Calculations on ordered Cs0.5K0.5HF2 (100) (#97) (11.9 Å thick film) with DFT (PBEsol) (remark: doubtful: the cells may differ in a second way, such as a distortion that only some of them made, so their differences needn't come from the stated change) yield a surface energy of 0.10 J/m².

Calculations on W7Mo (P-4m2) with LAK yield a density of states within about 0.4 eV of the Fermi level of 0.345 states/eV per atom.

With rSCAN, we obtain for a neutral O vacancy in α-TeO2 (P41212) (24-atom cell, O-rich) (remark: doubtful: it includes the strain energy of another functional's geometry) a formation energy of 2.82 eV.

Calculations on As2CoMn (100) (#31) (6.9 Å thick film) with SevenNet-0 (machine-learned potential) yield a surface energy of 1.17 J/m².